Simulation summary

Crystal & Case & Functional & Remark & Log10 of the uptake rate on Mo(110) over that on Si3N4 (250 °C) & Log10 of the uptake rate on Mo(110) over that on Si3N4 (400 °C) \\
\hline
clean Mo(110) vs. a-Si$_{3}$N$_{4}$ bearing 4.3 NH$_{2}$/nm² and 4.3 NH/nm² & initial uptake of MoCl5 after the inhibitor aniline (100 Pa; a layer with a one-molecule gap in each cell wherever it stays), P$_{prec}$ = 10 Pa & transition-state theory on rev-vdW-DF2//r2SCAN+rVV10 (no better than guessing on published processes) & this method missed its lab check on sticking probabilities; first steps on ideal surfaces, not a film's selectivity; one patch of a glass that a learned potential made; the slab has a lower form; this approach missed its lab check on selectivity; uptake on Mo(110) may be too high; uptake on Si3N4 may be too high & 0.0 & 0.5 \\